Calculated properties

## amorphous SiO2 with 4.1 Si-CH3 per nm², etch step (*O)3Si(CH3) + H2O(g) → (*O)2Si(CH3)(OH) + *OH (H2O breaking the Si-O back bond), at the Si that starts bonded to O at 1.61, O at 1.64, O at 1.66 and C at 1.84 Å, whose 1.66 Å bond breaks, 1.45 nm² cell
transition-state theory on RPBE//r2SCAN+rVV10 results
remark: r2SCAN+rVV10 missed its lab check on barriers; may include the release of crowding strain; one patch of a glass that a learned potential made; one site of one small amorphous model
log10 of the rate of crossing the barrier in s⁻¹ (from the gas at 1 Torr, per free site, 25 °C): -22.2
log10 of the rate of crossing the barrier in s⁻¹ (from the gas at 1 Torr, per free site, 250 °C): -11.6
log10 of the rate of crossing the barrier in s⁻¹ (from the gas at 1 Torr, per free site, 600 °C): -5.8

## stepped 4H-SiC(0001) surface with bilayer steps, H-terminated except at the reaction site, reaction SiH2Cl2(g) → SiHCl2* + H* (dissociative adsorption; SiHCl2 goes to the C atom and H to the Si atom) at an atom of a step's edge and the lower terrace's nearest (bare C and bare Si), 2.62 nm² cell
transition-state theory on rev-vdW-DF2//r2SCAN+rVV10 results
remark: r2SCAN+rVV10 missed its lab check on barriers; a barrierless path may exist; a lower path may exist
log10 of the rate of crossing the barrier in s⁻¹ (from the gas at 1 Torr, per free site, 1100 °C): 2.7
log10 of the rate of crossing the barrier in s⁻¹ (from the gas at 1 Torr, per free site, 1350 °C): 2.6
log10 of the rate of crossing the barrier in s⁻¹ (from the gas at 1 Torr, per free site, 1600 °C): 2.5
log10 of the rate constant of crossing the barrier in s⁻¹ (from the adsorbed state, 1100 °C): 11.8
log10 of the rate constant of crossing the barrier in s⁻¹ (from the adsorbed state, 1350 °C): 11.9
log10 of the rate constant of crossing the barrier in s⁻¹ (from the adsorbed state, 1600 °C): 11.9

## Si(100)-(2×1), with one F on each dimer atom, etch step (*Ge)(*Si)(*SiF)SiF + HF(g) → (*Ge)(*SiF)SiF2 + *SiH (HF breaking the Si-Si back bond; Ge in place of one of the site's Si neighbours), 1.18 nm² cell
transition-state theory on HSE06-D3(BJ)//r2SCAN+rVV10 with a ωB97M-V cluster correction results
remark: r2SCAN+rVV10 missed its lab check on barriers
log10 of the rate of crossing the barrier in s⁻¹ (from the gas at 1 Torr, per free site, 25 °C): -19.0
log10 of the rate of crossing the barrier in s⁻¹ (from the gas at 1 Torr, per free site, 250 °C): -9.6
log10 of the rate of crossing the barrier in s⁻¹ (from the gas at 1 Torr, per free site, 600 °C): -4.4
log10 of the rate constant of crossing the barrier in s⁻¹ (from the adsorbed state, 25 °C): -15.1
log10 of the rate constant of crossing the barrier in s⁻¹ (from the adsorbed state, 250 °C): -3.4
log10 of the rate constant of crossing the barrier in s⁻¹ (from the adsorbed state, 600 °C): 2.8

## fluorine-passivated wurtzite ZnO(10-10) with 11.9 fluorine atoms per nm², ligand transfer F* + HI → I* + HF, which hands I to a top Zn atom (originally bonded to 4 F and 1 O), 1.34 nm² cell
transition-state theory on RPBE//r2SCAN+rVV10 results
remark: r2SCAN+rVV10 missed its lab check on barriers; the surface is metastable, as it has a lower form
log10 of the rate of crossing the barrier in s⁻¹ (from the gas at 1 Torr, per free site, 150 °C): -4.5
log10 of the rate of crossing the barrier in s⁻¹ (from the gas at 1 Torr, per free site, 250 °C): -3.3
log10 of the rate of crossing the barrier in s⁻¹ (from the gas at 1 Torr, per free site, 350 °C): -2.4

## otherwise H-passivated Si(001)-2×1 surface, reaction Si2H6(g) → SiH3* + SiH3* (dissociative adsorption) at the two atoms of one dimer (bare Ge and bare Ge), 2.36 nm² cell
transition-state theory on r2SCAN+rVV10 results
remark: this method missed its lab check on barriers
log10 of the rate of crossing the barrier in s⁻¹ (from the gas at 1 Torr, per free site, 400 °C): -1.3
log10 of the rate of crossing the barrier in s⁻¹ (from the gas at 1 Torr, per free site, 600 °C): -0.5
log10 of the rate of crossing the barrier in s⁻¹ (from the gas at 1 Torr, per free site, 800 °C): 0.0
log10 of the rate of crossing the barrier in s⁻¹ (from the gas at 1 Torr, per free site, 1000 °C): 0.4
log10 of the rate constant of crossing the barrier in s⁻¹ (from the adsorbed state, 400 °C): 6.4
log10 of the rate constant of crossing the barrier in s⁻¹ (from the adsorbed state, 600 °C): 7.7

## otherwise H-covered Si(001)-2×1, with one As atom just under the site, reaction SiH2Cl2(g) → SiH2Cl* + Cl* (dissociative adsorption) at the two atoms of one dimer (bare Si and bare Si), 2.36 nm² cell
transition-state theory on HSE06-D3(BJ)//r2SCAN+rVV10 results
remark: r2SCAN+rVV10 missed its lab check on barriers; a barrierless path may exist
log10 of the rate of crossing the barrier in s⁻¹ (from the gas at 1 Torr, per free site, 400 °C): 2.6
log10 of the rate of crossing the barrier in s⁻¹ (from the gas at 1 Torr, per free site, 600 °C): 2.4
log10 of the rate of crossing the barrier in s⁻¹ (from the gas at 1 Torr, per free site, 800 °C): 2.3
log10 of the rate of crossing the barrier in s⁻¹ (from the gas at 1 Torr, per free site, 1000 °C): 2.2
log10 of the rate constant of crossing the barrier in s⁻¹ (from the adsorbed state, 400 °C): 9.6
log10 of the rate constant of crossing the barrier in s⁻¹ (from the adsorbed state, 600 °C): 10.1

## otherwise H-passivated Ge(001)-2×1 surface, reaction Si2H6(g) → SiH3* + SiH3* (dissociative adsorption; SiH3 goes to the Ge atom and SiH3 to the Sn atom) at the two atoms of one dimer (bare Ge and bare Sn), 2.56 nm² cell
transition-state theory on HSE06-D3(BJ)//r2SCAN+rVV10 with a ωB97M-V cluster correction results
remark: r2SCAN+rVV10 missed its lab check on barriers
log10 of the rate of crossing the barrier in s⁻¹ (from the gas at 1 Torr, per free site, 300 °C): 2.5
log10 of the rate of crossing the barrier in s⁻¹ (from the gas at 1 Torr, per free site, 400 °C): 2.3
log10 of the rate of crossing the barrier in s⁻¹ (from the gas at 1 Torr, per free site, 500 °C): 2.3
log10 of the rate constant of crossing the barrier in s⁻¹ (from the adsorbed state, 300 °C): 8.5
log10 of the rate constant of crossing the barrier in s⁻¹ (from the adsorbed state, 400 °C): 9.0
log10 of the rate constant of crossing the barrier in s⁻¹ (from the adsorbed state, 500 °C): 9.3

## (0001)-oriented β-Si3N4 covered by NH2 and NH species at respective areal densities of 6.0 and 6.0 per nm², etch step (*N)2(*NH)Si(OH) + HF(g) → (*N)2SiF(OH)···*NH2 (HF adding across the Si-N back bond (to *NH)), 1.50 nm² cell
transition-state theory on HSE06-D3(BJ)//r2SCAN+rVV10 results
remark: r2SCAN+rVV10 missed its lab check on barriers; a higher saddle may lie on the way
log10 of the rate of crossing the barrier in s⁻¹ (from the gas at 1 Torr, per free site, 250 °C): -5.5
log10 of the rate of crossing the barrier in s⁻¹ (from the gas at 1 Torr, per free site, 600 °C): -2.3
log10 of the rate constant of crossing the barrier in s⁻¹ (from the adsorbed state, 25 °C): -12.5
log10 of the rate constant of crossing the barrier in s⁻¹ (from the adsorbed state, 250 °C): -1.9
log10 of the rate constant of crossing the barrier in s⁻¹ (from the adsorbed state, 600 °C): 3.7

## bare NiSi(010), in the setting Pnma, whose b is the shortest axis, etch step HCl(g) → Cl (on 2 Ni) + H (on 1 Si) (HCl breaking its H-Cl bond), 1.13 nm² cell
transition-state theory on RPBE//r2SCAN+rVV10 results
remark: not checked against measurements; the surface is metastable, as it has a lower form
log10 of the rate of crossing the barrier in s⁻¹ (from the gas at 1 Torr, per free site, 600 °C): 2.3

## bare anatase TiO2(101), etch step CH2F2(g) → CH2F (on 1 O and 1 Ti) + F (on 1 Ti) (CH2F2 breaking its C-F bond), 1.16 nm² cell
transition-state theory on rev-vdW-DF2//r2SCAN+rVV10 results
remark: not checked against measurements
log10 of the rate of crossing the barrier in s⁻¹ (from the gas at 1 Torr, per free site, 25 °C): -12.3
log10 of the rate of crossing the barrier in s⁻¹ (from the gas at 1 Torr, per free site, 250 °C): -6.4
log10 of the rate of crossing the barrier in s⁻¹ (from the gas at 1 Torr, per free site, 600 °C): -3.0
log10 of the rate constant of crossing the barrier in s⁻¹ (from the adsorbed state, 25 °C): -8.7
log10 of the rate constant of crossing the barrier in s⁻¹ (from the adsorbed state, 250 °C): 0.1
log10 of the rate constant of crossing the barrier in s⁻¹ (from the adsorbed state, 600 °C): 4.8

## bare m-WO3(001) surface, etch step HCl(g) → Cl (on 1 W) + H (on 1 O) (HCl splitting its H-Cl bond, starting over W and O), 1.08 nm² cell
transition-state theory on HSE06-D3(BJ)//r2SCAN+rVV10 results
remark: not checked against measurements
log10 of the rate of crossing the barrier in s⁻¹ (from the gas at 1 Torr, per free site, 600 °C): 4.2
log10 of the rate constant of crossing the barrier in s⁻¹ (from the adsorbed state, 25 °C): 9.8
log10 of the rate constant of crossing the barrier in s⁻¹ (from the adsorbed state, 250 °C): 10.8
log10 of the rate constant of crossing the barrier in s⁻¹ (from the adsorbed state, 600 °C): 11.4

## Ge(100)(2×1) with two Cl atoms per dimer (one on each Ge), etch step (*Ge)2(*GeCl)GeCl + Br2(g) → (*Ge)2GeBrCl + *GeBrCl (Br2 breaking the Ge-Ge dimer bond), 1.28 nm² cell
transition-state theory on r2SCAN+rVV10 results
remark: this method missed its lab check on barriers; a lower path may exist
log10 of the rate of crossing the barrier in s⁻¹ (from the gas at 1 Torr, per free site, 25 °C): -2.0
log10 of the rate of crossing the barrier in s⁻¹ (from the gas at 1 Torr, per free site, 250 °C): -0.3
log10 of the rate of crossing the barrier in s⁻¹ (from the gas at 1 Torr, per free site, 600 °C): 0.7
log10 of the rate constant of crossing the barrier in s⁻¹ (from the adsorbed state, 25 °C): 5.3
log10 of the rate constant of crossing the barrier in s⁻¹ (from the adsorbed state, 250 °C): 8.1

## bare m-HfO2(-111) surface, etch step CCl4(g) → CCl3 (near the surface, with no covalent bond to it) + Cl (on 1 Hf), where the CCl3 is held as a cation (CCl4 breaking its C-Cl bond), 1.31 nm² cell
transition-state theory on rev-vdW-DF2//r2SCAN+rVV10 results
remark: not checked against measurements; the saddle may be that of another motion
log10 of the rate of crossing the barrier in s⁻¹ (from the gas at 1 Torr, per free site, 25 °C): -4.5
log10 of the rate of crossing the barrier in s⁻¹ (from the gas at 1 Torr, per free site, 250 °C): -1.9
log10 of the rate of crossing the barrier in s⁻¹ (from the gas at 1 Torr, per free site, 600 °C): -0.3
log10 of the rate constant of crossing the barrier in s⁻¹ (from the adsorbed state, 25 °C): -3.2
log10 of the rate constant of crossing the barrier in s⁻¹ (from the adsorbed state, 250 °C): 3.7
log10 of the rate constant of crossing the barrier in s⁻¹ (from the adsorbed state, 600 °C): 7.3

## clean Al(111), etch step CCl4(g) → CCl3 (near the surface, with no covalent bond to it) + Cl (on 1 Al) (CCl4 breaking its C-Cl bond), 1.10 nm² cell
transition-state theory on rev-vdW-DF2//r2SCAN+rVV10 results
remark: not checked against measurements; the path was followed in a higher electronic state
log10 of the rate of crossing the barrier in s⁻¹ (from the gas at 1 Torr, per free site, 600 °C): 4.3

## clean Si(001)-2×1, reaction AsH3(g) → AsH2* + H* (dissociative adsorption; AsH2 goes to the Ga atom and H to the Si atom) at the two atoms of one dimer (bare Si and bare Ga), 2.36 nm² cell
transition-state theory on r2SCAN+rVV10 results
remark: this method missed its lab check on barriers; a lower path may exist
log10 of the rate of crossing the barrier in s⁻¹ (from the gas at 1 Torr, per free site, 400 °C): 2.7
log10 of the rate of crossing the barrier in s⁻¹ (from the gas at 1 Torr, per free site, 600 °C): 2.9
log10 of the rate of crossing the barrier in s⁻¹ (from the gas at 1 Torr, per free site, 800 °C): 3.0
log10 of the rate of crossing the barrier in s⁻¹ (from the gas at 1 Torr, per free site, 1000 °C): 3.1

## (OH + H)/AlN(10-10) (1 OH per top Al site, 1 H per top N site), etch step *Al + *OH + HBr(g) → *Al-Br + H2O(g) (HBr turning OH into H2O), 0.93 nm² cell
transition-state theory on RPBE//r2SCAN+rVV10 results
remark: not checked against measurements; a barrierless path may exist; a higher saddle may lie on the way; the saddle covers only a later part of the step; the surface is metastable, as it has a lower form
log10 of the rate of crossing the barrier in s⁻¹ (from the gas at 1 Torr, per free site, 25 °C): -11.3
log10 of the rate of crossing the barrier in s⁻¹ (from the gas at 1 Torr, per free site, 250 °C): -5.7
log10 of the rate of crossing the barrier in s⁻¹ (from the gas at 1 Torr, per free site, 600 °C): -2.6
log10 of the rate constant of crossing the barrier in s⁻¹ (from the start of the path, 25 °C): -2.3